Q: What does LDA give for TaCo6Al (P-6m2)?
A: The DOS within ~0.4 eV of EF is 1.416 states/eV per atom, the spin polarisation near the Fermi level is -36.00 % and the largest on-site spin moment is 0.959 μ_B.

Task: estimate the HLE17 result for TiVO4 (I-4m2).
Answer: DOS within ~0.4 eV of EF 0.224 states/eV per atom, spin polarisation near the Fermi level 99.98 % and largest on-site spin moment 1.142 μ_B